Computed values

An isolated sheet of GeSb2S4 was studied in DFT-LDA, where its lowest zone-centre optic mode frequency (negative when imaginary) equals 47.49 1/cm.
Within PET-MAD-S 1.6 (machine-learned potential), AgInAsCl (P3m1, no. 156) (under biaxial strain of -1% in the (0001) plane) is found to have a lowest zone-centre optic mode frequency (negative when imaginary) of 23.68 1/cm.
Within DFT (PBEsol), Mg2ZnO3 (I4/mmm, no. 139) (under biaxial strain of -0.75% in the (001) plane) is found to have a lowest zone-centre optic mode frequency (negative when imaginary) of 162.3 1/cm, an average high-frequency dielectric constant of 3.825, a static refractive index n(0) averaged over directions of 1.956 and an optical anisotropy Δn (n_e − n_o) of -0.021.
An isolated sheet of H2ZnO2 was studied in PBE+D3, where its lowest zone-centre optic mode frequency (negative when imaginary) equals 228.0 1/cm.